{"compound": "Co5Ni4CuAg2", "space_group": "Cm, No. 8", "method": "EAM (force field)", "bulk modulus [GPa]": 133}
{"compound": "Si2Te2I", "space_group": "P-1, No. 2", "system": "Ge-on-Si substitution (next to 1 Si and 3 Te), 1-in-12 replacement", "method": "LDA", "theoretical widest gap near the Fermi level [eV]": 0.840, "theoretical gap between filled and empty levels [eV]": 0.840}
{"compound": "Mg2Al2Se3Te2", "space_group": "P-3m1, No. 164", "system": "neutral Al on the Mg site, 36-site supercell", "method": "PBE0", "theoretical gap between filled and empty levels [eV]": 0.000}
{"compound": "La2AlGe2", "space_group": "P4/mbm, No. 127", "method": "PBEsol", "density of states within about 0.4 eV of the Fermi level [states/eV per atom]": 0.496}
{"compound": "Sc4Ag2ZnAl", "space_group": "R-3m, No. 166", "system": "neutral Al on the Sc site (8-fold site), supercell size: 32 atoms, reference: pure elements", "method": "r²SCAN+SOC", "remark": "doubtful: it includes the strain energy of another functional's geometry", "formation energy [eV]": 0.56}
{"compound": "Ti2NSb", "space_group": "P63/mmc", "system": "(11-20) surface, 8.0 Å film", "method": "BEEF-vdW", "remark": "doubtful: it includes the strain energy of another functional's geometry", "surface energy [J/m²]": 1.36}
{"compound": "ScPS4", "system": "neutral S vacancy (site 4 of 4) in a sheet, supercell size: 36 atoms, reference: pure elements", "method": "PBEsol", "formation energy [eV]": 1.44}
{"compound": "Sc7In", "space_group": "Fm-3m, No. 225", "system": "neutral Sc vacancy (next to 12 Sc), 32-site supercell", "method": "HSE06", "density of states within about 0.4 eV of the Fermi level [states/eV per atom]": 1.042}
{"compound": "MgSc2O", "space_group": "R3m", "method": "r2SCAN", "density of states within about 0.2 eV of the Fermi level [states/eV per atom]": 0.758, "mean Fermi velocity [10⁵ m/s]": 2.833}
{"compound": "CsO3Br", "space_group": "R3m, No. 160", "system": "(11-20) facet, 12.9 Å thick film", "method": "HSE06", "mean distance to the nearest neighbour [Å]": 1.946, "distance between the film's outermost nuclei [Å]": 11.96, "shortest distance between two atoms [Å]": 1.639}
{"compound": "ZrGa2Al", "space_group": "I-4m2, No. 119", "system": "(100) facet, 3.9 Å thick film", "method": "MS-B86bl", "theoretical band gap [eV]": 0.00}
{"compound": "MgPbS2", "space_group": "R-3m, No. 166", "method": "LDA", "mean electron effective mass [electron masses]": 0.29}
{"compound": "MnIr8", "space_group": "I4/mmm, No. 139", "system": "Fe-on-Ir substitution (next to 10 Ir and 2 Mn), 1-in-24 replacement", "method": "PBEsol", "density of states within about 0.4 eV of the Fermi level [states/eV per atom]": 0.937, "spin polarisation near the Fermi level [%]": 5.49, "largest spin moment on one atom [μB]": 2.011}
{"compound": "Ta2WB2", "space_group": "P4/mbm, No. 127", "method": "PBEsol", "elastic constant C33 [GPa]": 540.0, "elastic constant C44 [GPa]": 238.8, "Poisson's ratio (Hill average)": 0.211, "longitudinal speed of sound in a polycrystal [km/s]": 6.189, "transverse speed of sound in a polycrystal [km/s]": 3.746, "elastic Debye temperature [K]": 538.2}
{"compound": "LaNiGa", "space_group": "P63/mmc", "system": "(11-20) surface, 8.5 Å film", "method": "PBEsol", "work function [eV]": 3.66}
{"compound": "Ca3FeN3", "space_group": "Cmcm", "method": "r2SCAN", "net magnetic moment [μB per atom]": 0.43}
{"compound": "TeP2O6Cl2", "space_group": "P-3", "method": "r²SCAN+rVV10", "volume [Å³ per atom]": 19.2}
{"compound": "TaNb2VN4", "space_group": "P-6m2", "method": "WC", "remark": "doubtful: the average over energy may be far from the value at the Fermi level itself, and can even change the other way", "density of states within about 0.4 eV of the Fermi level [states/eV per atom]": 0.181}
{"compound": "Sr2ZrMnO6", "space_group": "Fm-3m", "method": "mBJ", "remark": "not the ground state", "net magnetic moment [μB per atom]": 0.30}
{"compound": "B2 PdIn", "method": "r2SCAN", "density of states within about 0.4 eV of the Fermi level [states/eV per atom]": 0.325}
{"compound": "NaTl2BiI6", "space_group": "R3, No. 146", "system": "Se-on-I substitution (site 1 of 2), 1-in-18 replacement", "method": "r²SCAN+rVV10", "net spin moment of the cell [μB]": 1, "largest spin moment on one atom [μB]": 0.352}
{"compound": "Sr2Pd", "space_group": "I4/mcm, No. 140", "system": "(101) facet, 10.1 Å thick film", "method": "HSE06", "remark": "doubtful: it includes the strain energy of another functional's geometry", "surface energy [J/m²]": 0.44}
{"compound": "ReOF2", "system": "neutral O vacancy in a sheet, supercell size: 32 atoms, reference: pure elements", "method": "SevenNet-0 (machine-learned potential)", "formation energy [eV]": 2.99}
{"compound": "MgY4AuZn2", "space_group": "R-3m, No. 166", "system": "Ag-on-Mg substitution, 1-in-4 replacement", "method": "r2SCAN", "lattice constant a [Å]": 5.110, "lattice constant c [Å]": 25.07, "mean distance from the doped site to its 14 nearest neighbours [Å]": 3.319, "change in volume per atom [%]": -0.801}